Calculated properties

DFT (PBEsol) predicts that PtCo3Rh (R3m, no. 160) has a density of electronic states g(E) within roughly 0.2 eV on either side of the Fermi level of 1.275 states/eV per atom, a spin polarization P close to the Fermi level of -31.25 % and a largest single-site spin moment (m_max) of 1.763 μ_B.
MACE-MPA-0+D3(BJ) (machine-learned potential) predicts that SnSi4C5 (R3m) (+4.5% biaxial strain in the (0001) plane, other dimensions held) has an elastic strain energy of 64.22 meV per atom and a mean in-plane stress σ∥ (positive = tensile) of 17.98 GPa.
r2SCAN meta-GGA gives VNi2Mn3O8 (C2/m, no. 12) a largest single-site spin moment (m_max) of 4.450 μ_B.
PET-OMAD-S (machine-learned potential) gives WSe3 (P-1) a volume of 22.1 Å^3/atom.